Calculated properties

We ran rev-vdW-DF2 on the loss of one N atom from adsorbed NH2N to the Mo(321) surface, leaving NH2* and N* (remark: not checked against measurements) and found that its energy of reaction with all species adsorbed separately is -2.34 eV.
When the decomposition of surface-bound RuO2 to surface-bound RuO and O on Ru(0001) with 3.9 coadsorbed CO per nm² (1.02 nm² cell) is calculated with optB88-vdW//rev-vdW-DF2 (remark: this method puts whole depositions too far uphill), the energy of reaction with all species adsorbed separately is -0.46 eV.
We ran RPBE//rev-vdW-DF2 on the surface reaction AlClF2_ads → AlClF_ads + F_ads on NiAl(110), Al/Ni termination (remark: this method puts whole depositions too far uphill) and found that its energy of reaction with all species adsorbed separately is 0.60 eV.
We ran RPBE//rev-vdW-DF2 on *SiH2F → *SiHF + *H on t-MoSi2(112) (tetragonal phase, Si-terminated) (remark: not checked against measurements) and found that its energy of reaction with all species adsorbed separately is -0.16 eV.
When the reaction CH2CCH2* + O* → CH2CCH* + OH* on Ir(111) is calculated with optB88-vdW//rev-vdW-DF2 (remark: not checked against measurements), the energy of reaction with all species adsorbed separately is 0.15 eV.
We ran optB88-vdW//r2SCAN+rVV10 on the reaction OH* + BuSH → SBu* + H2O (BuSH = butanethiol) on TiN(111) with θ(O) = 1 at the next N sites and θ(H) = 1/3 on top of the O (0.93 nm² cell) (remark: not checked against measurements; the gaseous product is hardly bound there) and found that its final-state energy with products adsorbed, relative to reactants at infinite separation is 0.19 eV.
When the reaction O-H* + MoCp2H2 → O-MoH(C5H5)2* + H2 (MoCp2H2 = bis(cyclopentadienyl)dihydridomolybdenum) at a full inhibitor layer of (dimethylamino)trimethylsilane (bound by SiMe3(NMe2) + H* → SiC3H9* + C2H7N; 2.8 per nm²) on amorphous SiO2 with 4.1 OH per nm² (1.45 nm² cell) is calculated with optB88-vdW//r2SCAN+rVV10 (remark: not checked against measurements; one patch of a glass that a learned potential made; the slab has a lower form), the final-state energy with products adsorbed, relative to reactants at infinite separation is 1.46 eV and the ΔEr for non-interacting reactants going to non-interacting products is 1.30 eV.
When the elementary step *AlCl → *Al + *Cl on Rh(111) is calculated with optB88-vdW//rev-vdW-DF2 (remark: this method puts whole depositions too far uphill), the energy of reaction with all species adsorbed separately is 0.60 eV.